Calculations on silver gold antimonide (Ag₆AuSb) (space group P4/mmm, tetragonal) with r2SCAN meta-GGA yield a 4d-projected electron count per Ag site in the occupied bands of 9.9, an Ag 4d-band center vs. EF (occupied states) of -4.90 eV, a 5d-projected electron count per Au site in the occupied bands of 9.8, an Au 5d-band center vs. EF (occupied states) of -4.32 eV, a 5s-projected electron count per Sb site in the occupied bands of 1.8 and a Sb 5s-band center vs. EF (occupied states) of -9.56 eV.
Calculations on scandium iron gold carbide (Sc₂FeAuC) (space group P4/mmm, tetragonal) with r2SCAN meta-GGA yield a Sc 3d PDOS at EF (states/eV/Sc atom) of 0.34, a Fe 3d PDOS at EF (states/eV/Fe atom) of 0.26, an Au 5d PDOS at EF (states/eV/Au atom) of 0.063 and a C 2p PDOS at EF (states/eV/C atom) of 0.044.
Calculations on erbium palladium antimonide (Er₃Pd₈Sb₄) (space group Fm3̄m, cubic) with r2SCAN meta-GGA yield an Er 5d PDOS at EF (states/eV/Er atom) of 0.65, a Pd 4d PDOS at EF (states/eV/Pd atom) of 0.46, a Sb 5s PDOS at EF (states/eV/Sb atom) of 0.053 and a Sb 5p PDOS at EF (states/eV/Sb atom) of 0.50.
With r2SCAN meta-GGA, we obtain for TiTaFe₂Ir₂Al₂ (space group P4̄m2, tetragonal) a ρλ along the worst axis of 413 ×10⁻¹⁶ Ω m².
With r2SCAN meta-GGA, we obtain for the La-Pd-Zn compound LaPd₂Zn (space group Pnma, orthorhombic) a volume-normalised absorption cross-section of a small spherical particle in water over 400–700 nm of 16 μm²/μm³ and a volume-normalised absorption cross-section of a small spherical particle in water over 700–1350 nm of 6.4 μm²/μm³.
With r2SCAN+rVV10, we obtain for terbium manganese bromide (Tb₇MnBr₁₂) (space group R3̄, rhombohedral) a cell volume per atom of 30.7 Å³ per atom.
Calculations on C₁₅H₂₀O₂ (space group Cc, monoclinic) with HSE06 hybrid DFT yield a computed smallest direct gap of 5.05 eV and a bandgap calculated with spin–orbit coupling (SOC) of 5.03 eV.
Calculations on lithium calcium neptunium oxide (LiCaNp₂O₈) (space group Cm, monoclinic) with r2SCAN+U yield a formation energy relative to the convex hull of 67 meV/atom and a mass per unit volume of 6.55 g cm⁻³.